Calculations on tetramanganese nitride in Pm-3m with PBE+D2 (remark: doubtful) yield an energy of formation of -0.22 eV per atom. Experimentally, it has a formation enthalpy of -30 kcal/mol (298 K).
Calculations on PtSbS3 in C2/m with rev-vdW-DF2 yield an energy of formation of -0.29 eV per atom.
With AM05, we obtain for ordered Sn0.5Si0.5O2 in Cmmm an energy of formation of -1.97 eV per atom.
With DFT (PBEsol), we obtain for V3Sb2Se3 in P-62m an energy of formation of -0.19 eV per atom.